PBEsol gives TaNbAl6 (C2/m) (+1.2% biaxial strain in the (001) plane) a volume of 16 Å³/atom. PBEsol predicts that orthorhombic HfO8Sn2W (Pmmm) (lattice parameters set to HfWTi2O8 values) has a mean distance to the nearest neighbour of 1.981 Å and a mean distance from the Sn site to its 6 nearest neighbours of 2.019 Å. PBEsol gives VMoO5 (I4mm) (on the lattice of HfMoO5) a density of states within about 0.2 eV of the Fermi level of 0.386 states/eV per atom. PET-OMat-S (machine-learned potential) predicts that a 2D sheet of OSn (+1.6% in-plane uniaxial strain perpendicular to the shortest lattice vector) has an energy relative to the unstrained cell of -0.021 meV/atom and a uniaxial stress, positive in tension of 0.023 N/m. PBEsol gives monoclinic CO4Si (P2) (+4.5% equibiaxial strain in (001)) a lowest optical phonon at the zone centre (negative if imaginary) of 84.71 cm⁻¹. PET-OMat-S (machine-learned potential) predicts that L21 Co2GeMn has a longitudinal speed of sound in a polycrystal of 6.089 km/s, a transverse speed of sound in a polycrystal of 3.225 km/s and an elastic Debye temperature of 471.4 K. PBE predicts that orthorhombic Al3As2GaSb2 (Fmm2) has a longest distance from As to its first shell of neighbours of 2.546 Å. PBEsol predicts that hexagonal PbTaTe3 (P63/mmc) (P = 2 GPa) has a density of states within about 0.2 eV of the Fermi level of 0.563 states/eV per atom. RPBE gives rhombohedral AgMn2NiSb2 (R3m) (remark: doubtful: it includes the strain energy of another functional's geometry) a formation energy of 0.0 eV/atom. PBEsol gives rock-salt AsY (-2.25% [001] uniaxial strain, lateral dimensions fixed) a mean distance to the nearest neighbour of 2.808 Å, a shortest distance from As to its first shell of neighbours of 2.808 Å and a longest distance from As to its first shell of neighbours of 2.873 Å. MACE-MPA-0 (machine-learned potential) predicts that Ge7C (P3m1) has a lowest optical phonon at the zone centre (negative if imaginary) of 50.95 cm⁻¹. revPBE gives tetragonal BiNaY (I4/mmm) (-1.5% equibiaxial strain in (001)) a density of states within about 0.2 eV of the Fermi level of 0.449 states/eV per atom, an energy relative to the unstrained cell of 4.371 meV/atom and a mean in-plane stress, positive in tension of -1.578 GPa. AM05 predicts that tetragonal Hf2IPSi2 (P4mm) (-1% uniaxial deformation along [001]) (remark: doubtful) has a density of states within about 0.2 eV of the Fermi level of 0.190 states/eV per atom. GFN1-xTB (tight binding) gives hexagonal AlB5N6 (P-62m) a calculated band gap of 2.2 eV. PBEsol predicts that monoclinic GaInS3 (C2/m) (+0.5% equibiaxial strain in (001)) (remark: doubtful) has a hole mass (harmonic mean over directions) of 0.978 m_e. PBE gives SnSiO4 (Cc) (-1.5% uniaxial strain along [100], other dimensions held) an electron effective mass of 0.76 m_e.